We ran HSE06 on the (100) surface of Mg2HgZnS4 in I-42m (14.2 Å film) and found that its average nearest-neighbor distance is 2.423 Å, its distance between the top and bottom atomic planes of the slab is 15.10 Å and its shortest interatomic distance is 2.120 Å.
We ran r²SCAN on MgGa₂Al₂(100) in #139 (4.1 Å film) and found that its average nearest-neighbor distance is 2.623 Å, its distance between the top and bottom atomic planes of the slab is 2.455 Å and its shortest interatomic distance is 2.538 Å.
When the (001) surface of TiPt in Pnma (8.2 Å film) is calculated with GGA-PBEsol, the average nearest-neighbor distance is 2.562 Å, the distance between the top and bottom atomic planes of the slab is 6.510 Å and the shortest interatomic distance is 2.501 Å.
We ran r²SCAN on the (110) surface of Ca5Zn4Ge in P4/mmm (7.6 Å film) and found that its average nearest-neighbor distance is 3.066 Å, its distance between the top and bottom atomic planes of the slab is 5.241 Å and its shortest interatomic distance is 2.990 Å.
When TaWO₄(100) in #31 (6.9 Å film) is calculated with r²SCAN, the average nearest-neighbor distance is 1.927 Å, the distance between the top and bottom atomic planes of the slab is 5.648 Å and the shortest interatomic distance is 1.845 Å.
We ran r²SCAN on LuSn₂(001) in #63 (4.3 Å film) and found that its average nearest-neighbor distance is 2.985 Å, its distance between the top and bottom atomic planes of the slab is 2.507 Å and its shortest interatomic distance is 2.858 Å.
We ran r²SCAN on the (100) surface of TaNi5 in Cmmm (9.0 Å film) and found that its average nearest-neighbor distance is 2.442 Å, its distance between the top and bottom atomic planes of the slab is 7.218 Å and its shortest interatomic distance is 2.400 Å.
When Hf₂PSe(112̄0) in #160 (7.2 Å film) is calculated with r²SCAN, the average nearest-neighbor distance is 2.505 Å, the distance between the top and bottom atomic planes of the slab is 5.968 Å and the shortest interatomic distance is 2.411 Å.
When TiIr₃(0001) in #194 (8.8 Å film) is calculated with r²SCAN, the average nearest-neighbor distance is 2.629 Å, the distance between the top and bottom atomic planes of the slab is 6.501 Å and the shortest interatomic distance is 2.603 Å.
When a (100) film of CaZn2AlSi (about 12 Å thick ({100} on the underlying tetragonal axes), with Li for the outermost Ca) is calculated with GGA-PBEsol, the average nearest-neighbor distance is 2.558 Å, the z_max − z_min of the atomic positions is 10.38 Å and the nearest-neighbor distance between a substituted site and the rest of the film is 2.756 Å.
When a freestanding sheet of As₂OS₂ in #1 (2 layers) is calculated with HSE06+D3, the average nearest-neighbor distance is 2.074 Å, the z_max − z_min of the atomic positions is 8.337 Å and the average spacing between adjacent layers is 5.165 Å.
When the (100) surface of HfCo2B2 in I4/mmm (6.8 Å film) is calculated with r²SCAN, the average nearest-neighbor distance is 2.065 Å, the distance between the top and bottom atomic planes of the slab is 5.172 Å and the shortest interatomic distance is 1.774 Å.
When the (001) surface of Pd3AuZn in C2/c (9.0 Å film) is calculated with r²SCAN, the average nearest-neighbor distance is 2.698 Å, the distance between the top and bottom atomic planes of the slab is 7.052 Å and the shortest interatomic distance is 2.651 Å.
We ran GGA-PBEsol on a (110) film of Sc2PdCu2 (about 12 Å thick (on the ordered crystal's own axes), with Au for the outermost Cu) and found that its average nearest-neighbor distance is 2.680 Å, its z_max − z_min of the atomic positions is 9.577 Å and its nearest-neighbor distance between a substituted site and the rest of the film is 2.684 Å.
We ran r²SCAN on CoSi(100) in #62 (10.6 Å film) and found that its average nearest-neighbor distance is 2.299 Å, its distance between the top and bottom atomic planes of the slab is 9.995 Å and its shortest interatomic distance is 2.275 Å.
We ran HSE06 on In₂SnBr₂I₂(001) in #12 (15.0 Å film) and found that its average nearest-neighbor distance is 3.118 Å, its distance between the top and bottom atomic planes of the slab is 12.87 Å and its shortest interatomic distance is 2.988 Å.
We ran r²SCAN on ZrTiN(001) in #12 (19.7 Å film) and found that its average nearest-neighbor distance is 2.127 Å, its distance between the top and bottom atomic planes of the slab is 17.25 Å and its shortest interatomic distance is 2.028 Å.
When a slab cut parallel to the (0001) plane of RuIr₂Co₂ (about 10 Å thick (on the ordered crystal's own axes), with Cu for the outermost Ir) is calculated with GGA-PBEsol, the average nearest-neighbor distance is 2.482 Å, the z_max − z_min of the atomic positions is 7.897 Å and the nearest-neighbor distance between a substituted site and the rest of the film is 2.474 Å.
When Pb₃Zn₂S₂Te₃(010) in #8 (8.2 Å film) is calculated with HSE06, the average nearest-neighbor distance is 2.570 Å, the distance between the top and bottom atomic planes of the slab is 7.469 Å and the shortest interatomic distance is 2.221 Å.
We ran r²SCAN on the (11-20) surface of ZrAgAl in P-6m2 (11.2 Å film) and found that its average nearest-neighbor distance is 2.734 Å, its distance between the top and bottom atomic planes of the slab is 9.181 Å and its shortest interatomic distance is 2.534 Å.
We ran r²SCAN on VCrMnSi(110) in #216 (4.0 Å film) (remark: doubtful) and found that its average nearest-neighbor distance is 2.454 Å, its distance between the top and bottom atomic planes of the slab is 2.310 Å and its shortest interatomic distance is 2.433 Å.
When Hf₃IrAl₃Si₂(101̄0) in #189 (22.7 Å film) is calculated with r²SCAN, the average nearest-neighbor distance is 2.595 Å, the distance between the top and bottom atomic planes of the slab is 21.43 Å and the shortest interatomic distance is 2.507 Å.
We ran r²SCAN on the (100) surface of Mo2RhNi in I4/mmm (3.7 Å film) and found that its average nearest-neighbor distance is 2.475 Å, its distance between the top and bottom atomic planes of the slab is 1.928 Å and its shortest interatomic distance is 2.469 Å.
We ran r²SCAN on PtPdAgB(112̄0) in #160 (4.6 Å film) and found that its average nearest-neighbor distance is 2.208 Å, its distance between the top and bottom atomic planes of the slab is 3.177 Å and its shortest interatomic distance is 1.971 Å.